Formula & Case & Method & Remark & Result \\
\hline
amorphous InGaZnO4 of low density (4.75 g/cm³) & Ga atom (bonded to 4 O; 2.35 Å from the defect) at interstitial H (charge +1; as a hydroxyl; nearest metals Ga at 2.3 Å, Ga at 2.6 Å, In at 2.7 Å, Ga at 2.9 Å and Ga at 3.1 Å) & r2SCAN & such values missed their lab check; a learned potential made the glass; includes a lasting rearrangement of the glass & quadrupole interaction constant C_Q of the ⁷¹Ga nucleus 16.1 MHz; EFG asymmetry parameter η 0.47 \\
amorphous In-Ga oxide (In:Ga = 1:1) & O atom (neighbours Ga at 1.83 Å (which has 4 O), In at 2.05 Å (5 O), In at 2.19 Å (6 O); 2.9 Å from the defect) at an O vacancy (charge 0; the missing O was bonded to 3 In; nearest metals In at 1.7 Å, In at 1.9 Å, In at 2.6 Å, Ga at 3.4 Å and Ga at 3.5 Å) & r2SCAN ΔSCF & not checked against measurements; a learned potential made the glass & O 1s core-level shift (CLS) from the mean O binding energy in the pristine film -0.21 eV \\